{"compound": "an O vacancy with added N near the interface of amorphous SiO2 on amorphous InGaZnO4 (model 2)", "system": "1.2 Å into the amorphous InGaZnO4 from interface 1", "method": "HSE06", "remark": "one site in one model", "total spin moment in charge state +3 [μB]": 2, "shortest interatomic distance from the N atom to a bonded neighbour, O, charge state +3 [Å]": 1.227, "IAO charge of the N atom, charge state +3 [e]": -0.33, "largest Hirshfeld atomic magnetic moment, on N, in charge state +3 [μB]": 0.90}